Calculations on the (101) surface of NaCuReCl₆ (space group P2₁, No. 4) (slab: large) with the study of adsorption in HSE06+D4 (starting from r²SCAN+rVV10's structures) yield a HSE06-D4 adsorption energy of CO of -0.69 eV.
With the study of adsorption in HSE06+D4 (starting from r²SCAN's structures), we obtain for the (100) surface of AgTaO₃ (space group C2/c, No. 15) (slab: large) a HSE06-D4 adsorption energy of CO of -0.96 eV.
Calculations on the (010) surface of AgCuZnSiS₄ (space group Pc, No. 7) (slab: large) with the study of adsorption in HSE06+D4 (starting from r²SCAN's structures) yield a HSE06-D4 adsorption energy of CO of -0.57 eV.
Calculations on the (110) surface of Ag₂In₂HfTiS₈ (space group P222₁, No. 17) (slab: large) with the study of adsorption in HSE06+D4 (starting from r²SCAN+rVV10's structures) yield a HSE06-D4 adsorption energy of CO of -0.69 eV.
With the study of adsorption in HSE06+D4 (starting from r²SCAN's structures), we obtain for the (001) surface of Cu2BeSiS4 (space group I-42m) (slab: large) a HSE06-D4 adsorption energy of CO of -0.85 eV.
Calculations on the (130) surface of CsCuHfS₃ (space group Cmcm, No. 63) (slab: large) with the study of adsorption in HSE06+D4 (starting from r²SCAN+rVV10's structures) yield a HSE06-D4 adsorption energy of CO of -0.69 eV.
Calculations on the (011) surface of Ba₂Pt₂O₅ (space group P2₁/m, No. 11) with the study of adsorption in HSE06+D4 (starting from r²SCAN+U's structures) yield a HSE06-D4 adsorption energy of CO of -2.00 eV, a HSE06-D4 adsorption energy of H₂O of -1.03 eV and an E_ads(CO) − E_ads(H₂O) (HSE06+D4) of -0.97 eV.
Calculations on the (0001) surface of CaZn₂P₂ (space group P-3m1, No. 164) with the study of adsorption in HSE06+D4 (starting from r²SCAN's structures) yield a HSE06-D4 adsorption energy of CO of -0.30 eV.